First-principles data

formula & method & remark & shortest bond from adsorbate Ir to surface Ir [Å] & shortest bond from adsorbate C to surface Ir [Å] & longest Ir-C bond length within the adsorbate [Å] & longest C-C bond length within the adsorbate [Å] & Ir-H bond length within the adsorbate [Å] & C-H bond length within the adsorbate [Å] \\
\hline
Ir(C2H4)2 adsorbed on Ir(100) & rev-vdW-DF2 & a bond is so stretched that an adsorbate may be little more than its pieces & 2.58 & 2.12 & 2.17 & 1.50 & 1.97 & 1.16 \\